HSE06 run on Ir2CoAl3 (P4/mmm) (remark: without LO-TO splitting) finished: ω_max(Γ) = 419 cm^-1
PBEsol run on Sn₂CdZnSb₄ (I4̄) (remark: without LO-TO splitting) finished: ω_max(Γ) = 189 cm^-1
PBEsol run on Cd₄SSeTe₂ (R3̄m), at 1.5 GPa (remark: without LO-TO splitting) finished: ω_max(Γ) = 201 cm^-1
PBEsol run on double perovskite NbScBa₂O₆ (Fm3̄m) (remark: without LO-TO splitting) finished: ω_max(Γ) = 793 cm^-1
MACE-MPA-0 (machine-learned potential) run on SrNi2Si2 (I4/mmm) (remark: without LO-TO splitting) finished: ω_max(Γ) = 290 cm^-1
PET-OMAD-S (machine-learned potential) run on CuMgBaAs₂ (I4̄m2) (remark: without LO-TO splitting) finished: ω_max(Γ) = 295 cm^-1
r2SCAN run on Cu₄SSeTe₂ (P3m1), +2% biaxial strain in the (10-10) plane (remark: without LO-TO splitting) finished: ω_max(Γ) = 268 cm^-1
PBEsol run on SnLiBr₃ (P2₁/m), +1.12% shear strain between [100] and [010] (remark: without LO-TO splitting) finished: ω_max(Γ) = 334 cm^-1
PET-OMAD-S (machine-learned potential) run on V4SiC2P (P-6m2) (remark: without LO-TO splitting) finished: ω_max(Γ) = 686 cm^-1
HSE06+D3 run on montroydite (mercury monoxide) (Pnma), -2% biaxial strain in the (001) plane (remark: without LO-TO splitting) finished: ω_max(Γ) = 611 cm^-1
r2SCAN run on Ni₂Pt₇ (P3̄1m) (remark: without LO-TO splitting) finished: ω_max(Γ) = 202 cm^-1
PBEsol run on AlInPSb (R3m) (remark: without LO-TO splitting) finished: ω_max(Γ) = 336 cm^-1